1. InGaZnO4 (amorphous, quench rate = 270 K/ps), In atom (bonded to 5 O and 1 H; to 6 O without the defect; 1.97 Å from the defect) at an O vacancy holding one H (charge +1; as H on metal; the missing O was bonded to 2 In and 2 Ga; nearest metals Ga at 1.8 Å, In at 2.1 Å, Ga at 2.3 Å, In at 2.5 Å and In at 3.6 Å): r2SCAN (remark: not checked against measurements; a learned potential made the glass; without the cell's charged background, about 0.2 eV higher per unit of positive charge; with the core hole its sign may differ) initial-state In 1s binding-energy shift (relative to its element's mean in the defect-free film) 0.05 eV, initial-state In 1s binding-energy shift (relative to the same atom without the defect) 0.50 eV